Hf1 O8 Ti1 Zr2 [No. 6], +1% isotropic strain within the (001) plane
functional: r2SCAN meta-GGA
lowest ω$_{opt}$(Γ) (< 0 if imaginary): -87.63 cm⁻¹
mean clamped-ion dielectric constant: 3.184
long-wavelength index of refraction (isotropic average): 1.784

In2Al2PSb3 [Pmm2]
functional: PET-OMat-S (machine-learned potential)
lowest ω$_{opt}$(Γ) (< 0 if imaginary): 41.88 cm⁻¹
lattice thermal conductivity at 300 K, averaged over x, y and z: 10.11 W m-1 K-1
direction-averaged lattice contribution to the thermal conductivity at 300 K with every element isotopically pure: 10.17 W m-1 K-1

Ca1 Mg1 Se2 [No. 160]
functional: PET-OMat-S (machine-learned potential)
lowest ω$_{opt}$(Γ) (< 0 if imaginary): 39.62 cm⁻¹
lattice thermal conductivity at 300 K, averaged over x, y and z: 4.806 W m-1 K-1
κ$_{ph}$(300 K) perpendicular to the c axis: 5.468 W m-1 K-1
c-axis phonon thermal conductivity κ$_{ph}$ at T = 300 K: 3.479 W m-1 K-1
direction-averaged lattice contribution to the thermal conductivity at 300 K with every element isotopically pure: 4.929 W m-1 K-1

Cs2 Pt1 S2 [No. 71]
functional: WC
lowest ω$_{opt}$(Γ) (< 0 if imaginary): 48.97 cm⁻¹